According to HISS, a (101̄0)-oriented surface of C3 Nb4 V2 [P31m] (4.6 Å thin film) (remark: doubtful: it includes the strain energy of another functional's geometry) has a surface energy γ of 3.4 J m⁻².
At the SevenNet-0 (machine-learned potential) level, a substitutional Fe impurity at the Cu site in Al6 Cu1 Ru3 [C2] (1-in-4 replacement) shows a ΔE_sub of -0.1 eV.